Computed values

- Au4 Ge1 Zn1 (Fddd), (010) surface plane, 4.5 Å film: HSE06 workfunction 4.85 eV
- Ga1 Sb1 Zr4 (P4/mcc), V_Sb^× center, 24-atom cell, from the pure elements: r2SCAN E_form 2.32 eV